| compound | space group | method | harmonic mean of the directional hole effective masses [m0] |
|---|---|---|---|
| CI4 | Cmc21 | r2SCAN+D3(BJ) | 1.066 |